formula  space group  case  theory  remark  result  measured
orthorhombic CuGa₂Si₂N₅  Pbcn  -  r²SCAN  -  mean atomic volume 11 Å³/atom  -
monoclinic CoNbTe₂  P2₁/c  -  r²SCAN+rVV10  -  net magnetization 0.0 μ_B/atom  -
rhombohedral MgTi₄Mn₂(112̄6)  R3̄m  -  r²SCAN  -  work function Φ 3.5 eV  -
cubic Sc₃MoO₆  Ia3̄  -  r²SCAN+U  -  net magnetization 0.0 μ_B/atom  -
tetragonal Fe₄GeSi₄  P4mm  -  r²SCAN  -  crystal density 6.77 g cm⁻³; formation energy with respect to competing phases 65 meV atom⁻¹; atomization energy per atom 4.76 eV per atom; electronic density of states at the Fermi level N(E_F) 0.16 per eV per atom  -
tetragonal NaAlPo₂  I4̄2d  -  r²SCAN  -  formation energy per atom -0.6 eV per atom  -
tetragonal CuZn₂(PO₄)₂  I4cm  -  HSE06  -  computed E_g^dir 4.24 eV  -
orthorhombic Ti₅As₂  Cmmm  -  r²SCAN+rVV10  -  largest site-resolved magnetic moment 0.63 Bohr magnetons; magnetization 0.00 T; absolute DOS spin polarization at E_F 0.00 %; energetic preference for ferromagnetism over the lowest-lying alternative ordering -21 meV per magnetic atom  -
trigonal Bi₂SnTe₅  P3̄m1  -  r²SCAN+rVV10  -  formation energy per atom -0.2 eV per atom  -
triclinic Li₄As₂O₇  P1̄  -  DD-RSH-CAM with spin-orbit coupling  -  computed smallest vertical gap relative to the band gap E_g, both from DD-RSH-CAM 0.05 eV  -
Fe2Ga3Al5  Pmmn  -  r²SCAN  -  net magnetization 0.0 μ_B/atom  -
Pt12(BF4)(PO4)(SO4)10  P2  -  r²SCAN  -  mean atomic volume 14 Å³/atom  -
tetragonal BiSbOSeS  P4/nmm  -  r²SCAN+rVV10  -  crystal density 6.86 g cm⁻³; formation energy with respect to competing phases 122 meV atom⁻¹; atomization energy per atom 3.41 eV per atom  -
monoclinic Al₂SiO₅  C2/c  -  an optimally tuned hybrid (PBE-based)  -  computed E_g,dir − E_g,fund (OT hybrid functional) 0.00 eV; tuned SR EXX fraction 35.9 %; spread of the Wannier function used for tuning 0.79 Å²  -
orthorhombic SrMnSiO₅  Pnma  -  r²SCAN+U  the magnetic order is undecided  largest site-resolved magnetic moment 2.59 Bohr magnetons; magnetization 0.40 T; energetic preference for ferromagnetism over the lowest-lying alternative ordering -0.1 meV per magnetic atom  -
MgIrAs2Se6  P21  -  r²SCAN+rVV10  -  mean atomic volume 23 Å³/atom  -
orthorhombic Cr₃TeSe₂  Cmcm  double counting: following, bands: pbesol, kelvin: 600  PBEsol+DMFT at 600 K, paramagnetic  -  DMFT gap in the paramagnetic phase 0.0 eV; largest long-lived local moment of the paramagnet along a single axis from dynamical mean-field theory 4.24 Bohr magnetons; maximum instantaneous local moment along a single axis (DMFT) 4.34 Bohr magnetons  -
columbite-type MgNb₂O₆  -  -  r²SCAN  -  crystal density 4.98 g cm⁻³; formation energy with respect to competing phases -57 meV atom⁻¹; atomization energy per atom 6.51 eV per atom  density 5.04 g/cm³ (columbite)
YRuVO6  P-1  -  r²SCAN  -  formation energy per atom -2.5 eV per atom  -
orthorhombic CoPSe  Pmn2₁  -  r²SCAN  -  shear modulus of elasticity 111 GPa; Young's modulus 265 GPa  -
monoclinic ScMn₃P₃  P2₁/m  -  r²SCAN+rVV10  -  net magnetization 0.0 μ_B/atom  -
CrVO3  R3c  -  r²SCAN+U  -  formation energy per atom -2.4 eV per atom  -
cubic KNaTc₂O₆  Fm3̄m  -  r²SCAN  -  B_0 207 GPa  -
Th2Co2In  P4/mbm  (210) surface, no spin  r²SCAN  perhaps lowered by a distortion  E_surf 1.3 J/m^2  -
cubic Ti₃Mn  Fm3̄m  double counting: fixed, bands: pbesol, kelvin: 600  PBEsol+DMFT at 600 K with a fixed double counting  -  share of the density of states projected onto magnetic ions at the poorer gap edge in dynamical mean-field theory (0 if there is no gap or a wide band sets it) 0.00 %; mean persistent Mn moment (DMFT) 0.97 Bohr magnetons  -
Ir2WTe6  C2/c  -  r²SCAN+rVV10  -  computed band gap E_g 0.2 eV  -
tetragonal Sc₂CrS₄  I4₁/amd  -  r²SCAN  the magnetic order is undecided  largest site-resolved magnetic moment 3.34 Bohr magnetons; magnetization 0.00 T  -
hexagonal Ni₄Sb₃Te₂(0001)  P6̄m2  without spin polarization  r²SCAN  -  E_surf 0.1 J/m^2  -
cubic Ti₄CoNi  F4̄3m  -  r²SCAN  the magnetic order is undecided  largest site-resolved magnetic moment 0.16 Bohr magnetons; magnetization 0.09 T; absolute DOS spin polarization at E_F 19 %; energetic preference for ferromagnetism over the lowest-lying alternative ordering 2 meV per magnetic atom  -
MoMnP  Pnma  -  r²SCAN  -  largest site-resolved magnetic moment 2.33 Bohr magnetons; magnetization 0.00 T; absolute DOS spin polarization at E_F 0.00 %; energetic preference for ferromagnetism over the lowest-lying alternative ordering -79 meV per magnetic atom  -
cubic Mg₃Co₂Ru  Fd3̄m  -  r²SCAN  -  formation energy per atom 0.0 eV per atom  -
KTi2F7  I4/mmm  -  r²SCAN  -  net magnetization 0.0 μ_B/atom  -